Y2Au3Al4Si (P-4m2) by DFT (r2SCAN) -> colour CIELAB (L*) 77, colour CIELAB (a*) -2, colour CIELAB (b*) 0.00, colour CIELAB (C*) 2
LiTl2AgSe4 (I-4, #82) by r2SCAN+rVV10 shifted to the HSE06 gap -> refractive index at long wavelengths 3.02, electronic permittivity 9.13, refractive index at 589 nm 3.66, birefringence at long wavelengths 0.042, birefringence at 589 nm 0.153, onset of direct absorption at 1 per μm 0.88 eV
HfCuAl (P-62m, #189) by DFT (r2SCAN) -> volume 16.1 Å³ per atom
K2ThCl8 (C2/m, #12) by r2SCAN+rVV10 -> hole mass (at 6° from the normal to the bc plane) 3.2 m_e, hole mass (along b) 5.4 m_e, hole mass (at 6° from c) 14 m_e
C20H28AuS6 (P-1, #2) by r2SCAN+rVV10 -> colour CIELAB (L*) 40, colour CIELAB (a*) 0.00, colour CIELAB (b*) -6, colour CIELAB (C*) 6
Ca8N4S (F-43m, #216) by DFT (r2SCAN) -> electron density of states mass 4.0 m_e, effective density of conduction states at 300 K 2e+20 per cm³, distance to the next conduction band 0.47 eV, hole mass 2.6 m_e, hole density of states mass 9.0 m_e, effective density of valence states at 300 K 6.8e+20 per cm³
Sr2Al2O5 (Ima2) by DFT (r2SCAN) -> mean Bader charge (Sr) 1.59 e, mean Bader charge (Al) 2.56 e, mean Bader charge (O) -1.66 e
Na2Hf2SnSe6 (C2/m) by r2SCAN+rVV10 -> mean Bader charge (Na) 0.86 e, mean Bader charge (Hf) 2.10 e, mean Bader charge (Sn) 0.98 e, mean Bader charge (Se) -1.15 e